First-principles data

ScZrRuRh (No. 216) was studied in AM05, where its formation energy equals -0.77 eV/atom.

CaLa2SbN (No. 123) was studied in DFT (LDA) (remark: doubtful: it includes the strain energy of another functional's geometry), where its formation energy equals -1.20 eV/atom.